{"compound": "amorphous InZnO_x (In/Zn = 5/1)", "system": "O atom (bonded to 4 In; 3.69 Å from the defect) at an O vacancy holding one H (charge +1; as H on metal; the missing O was bonded to 3 In and 1 Zn; nearest metals In at 1.8 Å, In at 2.0 Å, Zn at 2.2 Å, In at 2.4 Å and In at 3.4 Å)", "method": "r2SCAN meta-GGA", "remark": "such values missed their lab check; a learned potential made the glass; includes a lasting rearrangement of the glass", "¹⁷O quadrupole coupling C_Q (eQV_zz/h) [MHz]": 2.80, "quadrupole asymmetry parameter η": 0.55}